In$_3$PdZr$_{12}$ (P4/mmm), Ti on the Zr site (site 3 of 5), 8.33% Ti substitution | DFT-HSE06 | density of states within about 0.4 eV of the Fermi level: 0.823 states/eV per atom
GaCuY$_2$, slab model of the (110) surface, about 7 Å thick, with indium in place of the outermost gallium | DFT-PBEsol (remark: doubtful) | density of states within about 0.2 eV of the Fermi level: 0.666 states/eV per atom
AgScTe$_2$O$_8$ (Cmmm) | MACE-MPA-0 (machine-learned potential) (remark: without LO-TO splitting) | highest zone-center phonon: 614 cm⁻¹
MnHgF$_6$ (R$\bar{3}$), neutral Mn vacancy, 32-atom simulation cell | DFT-HSE06 | calculated widest gap near the Fermi level: 1.866 eV | calculated gap between filled and empty levels: 0.000 eV | net spin moment of the cell: 7 μB | largest spin moment on one atom: 2.853 μB
In5Ga2AlN8 (P3m1), As substituting for N (site 2 of 8), 1 in 24 | DD-r²SCANH | calculated widest gap near the Fermi level: 0.593 eV | calculated gap between filled and empty levels: 0.593 eV
(001)-oriented Rh$_2$W surface (I4$_1$/amd), thickness t = 17.2 Å | DFT-PBEsol | calculated band gap: 0.00 eV
(001)-oriented PdCs$_2$H$_2$ surface (Pnnm), thickness t = 8.1 Å | DFT-r2SCAN | electron affinity: 1.08 eV
PtNi5Al6 (Cmmm), (010) surface, 6.2 Å film | PET-OMat-S (machine-learned potential) | surface energy: 1.53 J/m²
AlGaSeS (P3m1), neutral native S interstitial, 36-atom simulation cell | DFT (LDA) | calculated widest gap near the Fermi level: 0.999 eV | calculated gap between filled and empty levels: 0.999 eV
(0001)-oriented Ga$_2$Au$_2$Sb surface (P6$_3$/mmc), thickness t = 12.8 Å | HISS+SOC | density of states within about 0.2 eV of the Fermi level: 0.264 states/eV per atom
(010)-oriented PtNbSi surface (Pnma), thickness t = 7.6 Å | DFT-HSE06 | density of states within about 0.2 eV of the Fermi level: 0.646 states/eV per atom
(111)-oriented Cd$_3$Ni surface (Pm$\bar{3}$m), thickness t = 9.5 Å | DFT-r2SCAN | mean distance to the nearest neighbour: 2.757 Å | distance between the film's outermost nuclei: 7.660 Å | shortest distance between two atoms: 2.681 Å
TiS (P6$_3$/mmc) | optB88-vdW | density of states within about 0.4 eV of the Fermi level: 0.665 states/eV per atom
GdSr$_2$O$_4$ (Pbam) | DFT-HSE06 | magnetic moment: 0.86 μB per atom
(110)-oriented InRh$_8$ surface (I4/mmm), thickness t = 11.5 Å | DFT-r2SCAN | density of states within about 0.2 eV of the Fermi level: 1.536 states/eV per atom
Fe2Ni3Cu (P4/mmm), (110) surface, 3.5 Å film | DFT-HSE06 | magnetic moment: 1.55 μB per atom
(11$\bar{2}$0)-oriented Hf$_2$MgC surface (R3m), thickness t = 9.8 Å | DFT-HSE06 | work function: 3.30 eV
RuZr$_6$Te$_2$ (P31m), I on the Te site, sublattice concentration 1/6 | DFT-HSE06 | density of states within about 0.4 eV of the Fermi level: 0.544 states/eV per atom
(100)-oriented Nb$_3$Hf$_2$C$_2$N$_3$ surface (C2/m), thickness t = 18.4 Å | r²SCAN+SOC (remark: doubtful: it includes the strain energy of another functional's geometry) | surface energy: 3.68 J/m²
ZrTe3 (P21/m), sheet, 3 layers | HISS (remark: doubtful) | work function: 5.02 eV
Pb$_7$F$_{12}$Cl$_2$ (P$\bar{6}$), neutral F vacancy (1-fold site), 42-atom supercell, referenced to the pure elements | DFT-r2SCAN | formation energy: 5.26 eV
WMoS4 (Cmm2) | rVV10 | volume: 18.8 Å³ per atom
Zr$_5$K$_4$O$_{12}$ (P$\bar{3}$m1), Cs on the K site (site 2 of 2), sublattice concentration 1/8 | HISS | calculated widest gap near the Fermi level: 5.395 eV | calculated gap between filled and empty levels: 5.395 eV
(110)-oriented RhMgSb surface (F$\bar{4}$3m), thickness t = 6.6 Å | DFT-HSE06 | density of states within about 0.2 eV of the Fermi level: 0.398 states/eV per atom
Cr$_2$MoNbN$_2$ (P4mm), neutral Nb on the Cr site (site 2 of 2), 24-atom supercell, referenced to the pure elements | SevenNet-0 (machine-learned potential) | formation energy: 0.89 eV
Zr5Ti3Pd2Au2 (Imm2) | DFT-r2SCAN | volume: 19.1 Å³ per atom
Al$_3$AgAu$_4$Ca$_2$ (C222) | r²SCAN+SOC | density of states within about 0.4 eV of the Fermi level: 0.393 states/eV per atom
(110)-oriented Pt$_8$Ru surface (I4/mmm), thickness t = 11.7 Å | DFT-PBEsol | surface energy: 2.12 J/m²
Hg$_4$SeTe$_3$ (P$\bar{4}$m2), I on the Se site, sublattice concentration 1/4 | DFT-r2SCAN | lattice constant a: 4.671 Å | lattice constant c: 12.85 Å | mean distance from the doped site to its 4 nearest neighbours: 3.188 Å | change in volume per atom: 2.685 %
stannite CdAg$_2$GeSe$_4$, Mg on the Ag site, sublattice concentration 1/8 | DFT-HSE06 (remark: doubtful: it includes the strain energy of another functional's geometry) | substitution energy: -1.18 eV
Al$_8$Cu$_2$MoW (P312), Ga on the Al site (next to 6 Al, 3 Cu and 3 W), sublattice concentration 1/24 | DFT-r2SCAN | substitution energy: 0.28 eV
ScHfTi2Sb2 (I4mm), (100) surface, 3.9 Å film | DFT-r2SCAN | density of states within about 0.2 eV of the Fermi level: 1.560 states/eV per atom